Calculated properties

indium(III) phosphide [F-43m], in shear on (111) along [1-10], other stresses relaxed by PBEsol → true shear stress at a shear strain of 1.4% 0.35 GPa, true shear stress at a shear strain of 3.5% 0.88 GPa, true shear stress at a shear strain of 7% 1.72 GPa, true shear stress at a shear strain of 10.5% 2.49 GPa, true shear stress at a shear strain of 14% 3.17 GPa, true shear stress at a shear strain of 17.5% 3.74 GPa
amorphous SiOₓ with x = 1.5 (modelled as Si44O66), reaction Si-Si + HF → Si-F + H-Si of one molecule with one Si-Si bond, mean over 3 typical bonds by rev-vdW-DF2 on r²SCAN+rVV10 geometries (remark: barely checked against measurements; the glass is a bond-switching model; probably about 0.2 eV too low, to judge by coupled cluster on molecules; at some sites a higher saddle may lie on the way) → transition-state energy relative to the gas-phase molecule and pristine glass 1.21 eV, ΔE‡ relative to the molecule's lowest minimum beside the bond 1.19 eV
lanthanum-doped HfO2, antipolar orthorhombic phase (Pbca), 6.25% of cation sites doped, 1.56% of oxygen sites vacant as compensation, stress-free, one quasi-random Hf30La2O63 cell by LDA (remark: not checked against measurements) → minimum pseudocubic lattice parameter 4.977 Å, median of the three pseudocubic lattice parameters 5.045 Å, longest pseudocubic lattice parameter 5.204 Å
amorphous SiO2 with 4.1 OH/nm², RuO4 adsorbed on a full inhibitor layer of CF3COOH (bound by CF3COOH + OH* → C2O2F3* + H2O; 3.4 per nm²), 1.45 nm² cell, gas at 10 Pa by transition-state theory on optB88-vdW//r²SCAN+rVV10 (remark: not checked against measurements; one patch of a glass that a learned potential made; the slab has a lower form; with estimated vibrations) → log10 θeq of the intact molecule at 250 °C, neglecting reactions -7.5
amorphous InGaZnO4 generated with a cooling rate of 3 K/ps, O atom (bonded to 3 In and 1 Ga; 2.75 Å from the defect) at an O vacancy (charge +2; the missing O was bonded to 3 Ga; nearest metals Ga at 1.7 Å, Ga at 2.1 Å, Ga at 2.7 Å, Ga at 2.7 Å and In at 3.3 Å) by r2SCAN (remark: not checked against measurements; a learned potential made the glass; includes a lasting rearrangement of the glass; without the cell's charged background, about 0.2 eV higher per unit of positive charge; with the core hole its sign may differ) → initial-state chemical shift of the O 1s binding energy from its mean in the defect-free film 0.63 eV, O 1s binding energy shift without final-state effects, relative to the same atom in the absence of the defect -0.24 eV
gallium(III) arsenide [F-43m], substitutional Mg on the Ga site at the As-core undissociated 60° dislocation, Burgers vector 1/2⟨110⟩, line along ⟨110⟩, glide plane (111), core structure: glide set, with a 5/7 ring and a single period, one defect per 16.0 Å of line by HSE06 on r²SCAN geometries (remark: the same calculation in r2SCAN missed its lab check in Si; includes the potential of a charged line, which depends on the cell) → binding energy to the dislocation (positive = attractive) at a Fermi level 0.17 eV above the VBM 1.44 eV, binding energy to the dislocation (positive = attractive) at a Fermi level 1.08 eV above the VBM 0.71 eV
isolated Mo adatom on Cu(100) with 25% Ir in the top layer by RPBE (remark: not checked against measurements; the adatom is metastable, as it's lower once it enters or rearranges the surface; functionals disagree on its spin; the added element's arrangement is assumed) → adatom migration barrier for hopping in the most favorable direction 0.969 eV, surface exchange barrier 0.254 eV
Si3N4 with an overlayer of SiO2, N atom (bonded to 3 Si at 1.73 to 1.80 Å; 6.7 Å into the amorphous Si3N4 from the interface) in a stack by PBEsol ΔSCF on HSE06 geometries (remark: atoms' shifts narrowly missed their lab check; one small model of the interface) → N 1s core-level shift with respect to the mean binding energy in the a-Si3N4 interior 0.15 eV, N 1s BE shift due to initial-state effects, relative to the average BE inside the a-Si3N4 layer 0.17 eV, ΔBE(N 1s) from final-state screening (vs. a-Si3N4 interior average) -0.02 eV
β-trisilicon tetranitride [P63/m], H_i–C_Si center, net spin 0 μB at charge +1 and 1 μB at charge 0 by DD-r²SCAN (remark: one charge is never the lowest (negative U)) → mass-weighted structural difference ΔQ = (Σ mi ΔR_i²)^½ between charge states +1 and 0 1.35 amu^½ Å, maximum atomic displacement between charge states +1 and 0 0.79 Å
HfO2 with the monoclinic P21/c structure, Ba acceptors on 3.12% of the cation sublattice, O-site vacancies (1.56%) providing charge compensation, clamped to the polar phase's (001) plane at -2% biaxial strain, in its own lowest orientation, one quasi-random Hf31BaO63 cell by PBEsol (remark: not checked against measurements) → orientationally averaged static dielectric constant, clamped cell 17.7, clamped out-of-plane static dielectric constant with the long axis normal to the film and the 2-fold axis in-plane 15.5, orientationally averaged ε∞ 4.99, smallest principal component of the clamped static dielectric tensor 15.0, intermediate principal static dielectric constant at constant strain 18.8, highest principal static k value at fixed strain 19.3
w-Al0.67Sc0.33N:B with B at 16.7% of cation sites, (0001) film at -3% biaxial strain, one quasi-random Al24Sc16B8N48 cell by r2SCAN (remark: not checked against measurements) → c-axis longitudinal speed of sound under open-circuit conditions 8.82 km/s
atomic I adsorbed on Ni-terminated δ-Ni2Si(100) (axes b < a < c) by optB88-vdW//rev-vdW-DF2 (remark: the same calculation in rev-vdW-DF2 missed its lab check on binding energies) → harmonic Gibbs free energy of adsorption at 10 Pa and 200 °C -2.06 eV, harmonic Gibbs free energy of adsorption at 10 Pa and 300 °C -1.85 eV, harmonic Gibbs free energy of adsorption at 10 Pa and 400 °C -1.65 eV
amorphous Ta2O5 with 4.7 OH/nm², reaction O-H* + RuCp2 → O-Ru(C5H5)* + CpH (RuCp2 = bis(cyclopentadienyl)ruthenium), 1.27 nm² cell, gas at 10 Pa by transition-state theory on r²SCAN+rVV10 (remark: this method missed its lab check on sticking probabilities; one patch of a glass that a learned potential made; the slab has a lower form) → Arrhenius activation energy referenced to the adsorbed state at 250 °C 1.40 eV, log10 of the prefactor of the reaction from the adsorbed state in s⁻¹ at 250 °C 12.1, common logarithm of the forward reaction rate coefficient (per second, from the adsorbed state) at 250 °C -1.4, log kb (base 10, backward reaction, s⁻¹) at 250 °C 8.8, log10 of the reaction probability per impingement at T = 250 °C -11.2
ruthenium (10-10) surface (hcp) with one sulfur adatom in each surface cell, cut with its top layer 0.78 Å above the next, 92 Å² surface cell by r2SCAN → d(Ru–S), mean over bonds between added atoms and substrate 2.39 Å
gas-phase dissociation InCl2(Me-amd)⁻ → InCl(Me-amd) + Cl⁻, Me-amd: N,N'-dimethylacetamidinato by ωB97M-V//ωB97X-D3(BJ) (remark: not checked against measurements) → dissociation energy D_0 1.56 eV
bare AlN (10-10) substrate, Cl atom (bonded to Al of the surface) of the adsorbed product of the step MoO2Cl2 → MoO2Cl* + Cl*, coverage 1.08 per nm² by r²SCAN on r²SCAN+rVV10 geometries (remark: the product may have lower forms) → ground-state QTAIM charge of Cl -0.80 e, Q_Bader of Cl (final state, incl. core-hole charge) -0.02 e, adsorbate's uptake of Bader electrons in response to core ionisation (overstates the charge transfer) 0.16